Computed values

With rev-vdW-DF2, we obtain for an ordered monolayer of the carboxylic acid C12H24O3 (R-COOH → RCOO* + ½ H2, R = 11-hydroxyundecyl) on clean Mo(110) single-crystal surface (4.09 molecules per nm², 2 per cell) (remark: this kind of calculation missed its lab check; such changes were mostly too negative; a carboxylate has bent over, and binds through its carbon too) a work function change upon coating of -1.32 eV.
With BEEF-vdW on rev-vdW-DF2 geometries, we obtain for an ordered monolayer of the carboxylic acid C11H5F17O2 (R-COOH → RCOO* + H*, R = 1H,1H,2H,2H-perfluorodecyl, H* on a surface anion) on clean monoclinic HfO2(001) (2.53 molecules per nm², 2 per cell) (remark: this kind of calculation missed its lab check; such changes were mostly too negative; includes a rearrangement of the surface) a change in work function after coating, taken as the vacuum-level step with band bending neglected of -0.88 eV.
With optB88-vdW on rev-vdW-DF2 geometries, we obtain for an ordered monolayer of the carboxylic acid C13H26O2 (R-COOH → RCOO* + ½ H2, R = dodecyl) on bare Cu(111) (4.55 molecules per nm², 1 per cell) (remark: this kind of calculation missed its lab check; such changes were mostly too negative; noisy by about 0.05 eV) a work function change upon coating of -0.98 eV.
With rev-vdW-DF2, we obtain for an ordered monolayer of the thiol C6H5F9S (R-SH → RS* + H*, R = 1H,1H,2H,2H-perfluorohexyl, H* on a surface anion) on bare α-Al2O3(0001) (3.41 molecules per nm², 2 per cell) (remark: this kind of calculation missed its lab check; such changes were mostly too negative) a change in work function after coating, taken as the vacuum-level step with band bending neglected of 1.13 eV.
Calculations on an ordered monolayer of the amine C10H6F17N (R-NH2 → RNH2*, R = 1H,1H,2H,2H-perfluorodecyl) on adsorbate-free anatase TiO2(101) (2.07 molecules per nm², 2 per cell) with r2SCAN+rVV10 on rev-vdW-DF2 geometries (remark: this kind of calculation missed its lab check; such changes were mostly too negative) yield a change in work function after coating, taken as the vacuum-level step with band bending neglected of -1.23 eV.